Computed values

According to transition-state theory on HSE06-D3(BJ)//r2SCAN+rVV10 with a ωB97M-V cluster correction, the etch step (*Si)GeF3 + HCl(g) → *SiH + GeClF3(g) (HCl breaking the last Ge-Si back bond) on (111) surface of silicon with every outermost atom terminated by a single hydrogen atom (simulation cell of 1.15 nm²) (remark: r2SCAN+rVV10 missed its lab check on barriers; a lower path may exist) has a log10 of the rate of crossing the barrier in s⁻¹ (from the gas at 1 Torr, per free site, 25 °C) of -32.0, a log10 of the rate of crossing the barrier in s⁻¹ (from the gas at 1 Torr, per free site, 250 °C) of -17.2, a log10 of the rate of crossing the barrier in s⁻¹ (from the gas at 1 Torr, per free site, 600 °C) of -9.1, a log10 of the rate constant of crossing the barrier in s⁻¹ (from the adsorbed state, 25 °C) of -26.6 and a log10 of the rate constant of crossing the barrier in s⁻¹ (from the adsorbed state, 250 °C) of -10.2.
According to HSE06 on r2SCAN geometries, an H atom (of a hydroxyl; nearest O at 1.009 and 1.59 Å; its O has Zn at 2.02 Å (which has 4 O), In at 2.10 Å (4 O), Zn at 2.34 Å (5 O)) at interstitial H (charge -1; as a hydroxyl; nearest metals In at 2.5 Å, Zn at 2.7 Å, Zn at 2.7 Å, Zn at 2.7 Å and Zn at 2.7 Å) in amorphous phase of In-Ga-Zn-O with 1:1:4 cation stoichiometry (remark: such values missed their lab check, which had only other elements; a learned potential made the glass; metals trap two of the electrons, and in HSE06 such forms are almost never as stable as charge +1; includes a lasting rearrangement of the glass) has a quadrupole coupling C_Q of ²H of 0.174 MHz and a field-gradient asymmetry η of 0.09.
According to r2SCAN+rVV10, wurtzite GaN with Gd on 8.33% of the cation sites (stress-free, one quasi-random Ga44Gd4N48 cell) (remark: not checked against measurements) has a static permittivity perpendicular to c (at fixed strain) of 10.22 and a static permittivity along c (at fixed strain) of 11.61.
According to r2SCAN, an H at an O vacancy site in amorphous Ga Zn oxide with Ga and Zn in the atomic ratio 1:1 (0 charge state, H–Ga and H–Zn bond lengths 1.61 and 1.68 Å, shortest H···O distance 2.57 Å) (remark: a learned potential made the glass) has a Bader charge of H of -0.43 e.
According to transition-state theory on HSE06-D3(BJ)//r2SCAN+rVV10, the reaction [C8H18O3P]* + Ru(tmm)(CO)3 → [C8H18O3P]Ru(tmm)(CO)2* + CO (Ru(tmm)(CO)3 = tricarbonyl(trimethylenemethane)ruthenium) at a full inhibitor layer of octylphosphonic acid (bound by OctPO3H2 + OH* → PC8H18O3* + H2O; 0.7 per nm²) on methylated amorphous SiO2 (a model of SiOCH), with 2.8 Si-CH3 and 1.4 OH per nm² (1.45 nm² cell, gas at 10 Pa) (remark: not checked against measurements; an unconfirmed saddle; one patch of a glass that a learned potential made; the separated products may be too high; the slab may have a lower form; with estimated vibrations) has a log10 of the net rate per site in s⁻¹, ignoring competing reactions (150 °C) of -17.0, a log10 of the net rate per site in s⁻¹, ignoring competing reactions (250 °C) of -13.9 and a log10 of the net rate per site in s⁻¹, ignoring competing reactions (350 °C) of -11.7.
At the r2SCAN level, an In atom (bonded to 6 O; 2.81 Å from the defect) at an O vacancy holding two H (charge +2; as one H on metal and a hydroxyl; the missing O was bonded to 3 Ga; nearest metals Ga at 1.6 Å, Ga at 2.1 Å, Ga at 2.7 Å, Ga at 2.9 Å and In at 3.4 Å) in melt-quenched amorphous InGaZnO<sub>4</sub> (quench rate 3 K/ps) (remark: such values missed their lab check, which had only other elements; a learned potential made the glass; includes a lasting rearrangement of the glass) shows a quadrupole coupling C_Q of ¹¹⁵In of -176 MHz and a field-gradient asymmetry η of 0.59.
At the RPBE//rev-vdW-DF2 level, the process Mo(NH<sub>2</sub>)Br<sub>2</sub>(a) → Mo(HBr)(NH)Br(a) on a β-Mo<sub>2</sub>N(001) slab terminated by Mo/N (remark: this method puts whole depositions too far uphill; the program warned about an electronic state) shows a reaction energy (each species adsorbed separately) of 1.37 eV.
According to PBEsol, hydrogen atoms inserted at random interstitial positions in Mo in Im-3m, cubic (12.0 defects per 100 lattice sites) has a density of 10.2 g/cm³ and a volume change from the perfect crystal with as many sites (uncertain by 0.5 points or more) of 2.4 %.